We ran r²SCAN+rVV10 on BiAsTe3 [Cm] and found that its calculated energy gap is 0.49 eV.
When the yttrium aluminum telluride YAlTe3 [P21/m] is calculated with DFT (PBEsol) (remark: without LO-TO splitting), the highest optical phonon frequency at Γ is 378 cm⁻¹.
We ran DFT (PBEsol) on the gallium tin telluride Ga2SnTe [I-42d] (remark: without LO-TO splitting) and found that its highest optical phonon frequency at Γ is 235 cm⁻¹.
We ran r2SCAN meta-GGA on ordered In0.2Al0.8P [R3m] (at a pressure of 4.5 GPa) (remark: without LO-TO splitting) and found that its highest optical phonon frequency at Γ is 501 cm⁻¹.
We ran DFT (PBEsol) on the zirconium titanium zinc silicide ZrTiZn2Si4 [P4mm] (at the lattice parameters of ZrTiCu2Si4) and found that its calculated energy gap is 0.00 eV.
We ran PET-MAD-S 1.6 (machine-learned potential) on Al3PAs2 [I-4m2] and found that its polycrystalline shear modulus in the Voigt-Reuss-Hill approximation is 42.23 GPa, its VRH-averaged elastic modulus E is 105.7 GPa, its c11 is 135.9 GPa, its c12 is 24.91 GPa, its c13 is 52.02 GPa and its c33 is 108.6 GPa.
When ZrSeTe [C2/m] is calculated with HSE06 hybrid DFT (remark: doubtful), the calculated direct band gap is 0.444 eV.
When ordered Sr0.5Ca0.5O [Pnma] is calculated with DD-RSH-CAM, the calculated energy gap is 6.11 eV.